formula	space group	system	method	result
ordered AlAs$_{0.875}$Sb$_{0.125}$	C2, monoclinic	gallium replacing aluminum (GaAl) (site 2 of 4), 1 out of 16	DFT-PBEsol	calculated maximum bandgap in the neighbourhood of the Fermi energy 1.187 eV; calculated electronic gap between occupied and empty levels 1.187 eV
LiPN2	I-42d	(110) surface, 9.7 Å film	DFT (LDA)	conduction band minimum below the vacuum level 3.52 eV
AgReO$_{4}$ (silver perrhenate)	I4$_{1}$/a, tetragonal	(001) surface plane, film 8.7 angstroms in thickness	DFT (r2SCAN)	average nearest-neighbor distance 1.874 Å; film thickness t from the outermost nuclear positions 7.834 Å; shortest interatomic distance 1.733 Å
ordered In$_{1.5}$Ga$_{0.5}$O$_{3}$	R3, rhombohedral	neutral native indium interstitial (In$_{\mathrm{i}}$), supercell size: 40 atoms	AM05	calculated maximum bandgap in the neighbourhood of the Fermi energy 0.808 eV; calculated electronic gap between occupied and empty levels 0.000 eV